Compound, Space group, System, Functional, Remark, Result
monoclinic scandium chromium carbide (Sc2CrC2), C2/m, "(001) facet, slab thickness = 22.0 Å", HSE06, -, density of electronic states g(E) within roughly 0.2 eV on either side of the Fermi level 0.414 states/eV per atom
Co8ZnCdSi6, R3, -, PBEsol, -, ρ 7.499 g cm⁻³; mean nearest-neighbor separation 2.295 Å; a-axis length 6.258 Å; c-axis lattice parameter 16.02 Å; mean interatomic distance between zinc and its 13 nearest neighbouring atoms 2.570 Å; mean interatomic distance between cadmium and its 13 nearest neighbouring atoms 2.632 Å
monoclinic intermetallic Cu3Co2Pt4, C2/m, -, r2SCAN, -, net magnetization 0.57 μB/atom
rhombohedral La2CoMnO6, -, "(11-20) facet, slab thickness = 10.9 Å", r2SCAN+rVV10, doubtful: it includes the strain energy of another functional's geometry, surface energy γ 1.29 J m⁻²